compound & case & functional & remark & result \\
\hline
non-crystalline SiO2 bearing 4.1 fluorine atoms per nm² & etch step (*O)3SiF + HF(g) + H2O(g) → (*O)2SiF2 + *OH + H2O(g) (HF breaking the Si-O back bond, with H2O as the proton's relay), cleavage of the 1.64 Å bond of the Si initially coordinated by F at 1.56 Å and O at 1.61, 1.62 and 1.64 Å, cell area 1.45 nm² & RPBE//r²SCAN+rVV10 & not checked against measurements; one patch of a glass that a learned potential made; one site of one small amorphous model; the surface is metastable, as it has a lower form & pre-reaction coadsorption energy of the two molecules (negative values indicate binding) -0.09 eV; ΔE (separated reactants → separated products) -1.23 eV; energy of the separated products relative to the separated reactants for the best site found -1.31 eV; reaction energy from separated reactants to adsorbed products -1.48 eV; desorption energy of the gas-phase product 0.25 eV \\
(0001)-oriented β-Si3N4 covered by NH2 and NH species at respective areal densities of 6.0 and 6.0 per nm² & etch step (*N)2(*NH)SnF + HF(g) + H2O(g) → (*N)2SnF2···*NH2 + H2O(g) (HF adding across the Sn-N back bond (to *NH), with H2O as the proton's relay; Sn in place of the reacting Si atom), 1.50 nm² supercell & rev-vdW-DF2//r²SCAN+rVV10 & not checked against measurements & pre-reaction coadsorption energy of the two molecules (negative values indicate binding) -1.38 eV \\